Calculated properties

Pt<sub>3</sub>Ca<sub>5</sub> (I4/mcm), r2SCAN-optimized geometry; r2SCAN + Boltzmann transport with a constant mean free path (remark: this method missed its lab check; the bands' parts of the mean Hall coefficient nearly cancel, so unequal scattering could change even its sign); apparent carrier density 1/(e·abs(⟨R<sub>H</sub>⟩)) at 295 K: 10.5 ×10²² cm⁻³; μ<sub>H</sub>/λ at 295 K (mean free path λ in nm): 0.174 cm²/Vs
cubic Laves phase Pd<sub>2</sub>Ca, r2SCAN-optimized geometry; HSE06 + Boltzmann transport with a constant mean free path (remark: the same calculation in r2SCAN missed its lab check); apparent carrier density 1/(e·abs(⟨R<sub>H</sub>⟩)) at 295 K: 0.621 ×10²² cm⁻³; μ<sub>H</sub>/λ at 295 K (mean free path λ in nm): 4.33 cm²/Vs